compound, system, theory, remark, C-F bond distance [Å], shortest C–C bond length [Å], longest C–C bond length [Å], carbon–hafnium bond distance to the surface [Å], vertical offset Δz from the highest non-H atom of the pre-adsorption surface [Å]
clean m-HfO2(001), "C atom (bonded to F and 2 C, and to Hf of the surface) of intact adsorbed hexafluorobutadiene, surface concentration Γ = 0.95 nm⁻²", r2SCAN+rVV10, "the surface is metastable, as it has a lower form; at best metastable, as a reacted form is lower; a bond of the surface opens", 1.43, 1.45, 1.51, 2.36, 1.0